We ran DFT-r2SCAN on tetragonal Al1 N2 Sc1 (space group P-4m2) (under 2 GPa) and found that its ΔV/V_0 is -1.117 %.